DFT results

Crystal	System	Theory	Remark	lg of the equilibrium fraction of formula units occurring as monomers at 100 °C	lg of the equilibrium fraction of formula units occurring as monomers at 200 °C	lg of the equilibrium fraction of formula units occurring as monomers at 300 °C	lg of the equilibrium fraction of formula units occurring as monomers at 400 °C
gaseous RhCl(CO)2	10 Pa in 100 Pa N2	ωB97M(2)//PBE0-D3(BJ)	not checked against measurements	-12.2	-8.1	-5.4	-3.5